Computed values

Formula	Space group	Functional	Formation energy [eV/atom]
BiCu2LaO2S2	P4mm	MS-B86bl	-1.26